First-principles data

## YSnGe(111) (space group Cmcm)
r²SCAN results
vacuum work function: 3.88 eV

## ZrCuSn2 (space group P4/nmm)
r²SCAN results
magnetic moment: 0.00 μB/atom

## Ir8As23S (space group Pm)
r²SCAN results
heat of formation: -0.47 eV atom⁻¹

## Ba8Ge7O20(CO4) (space group P1)
HSE results
calculated SOC-corrected band gap: 5.00 eV
mass density: 4.96 g cm⁻³
energy relative to competing phases: 66 meV/atom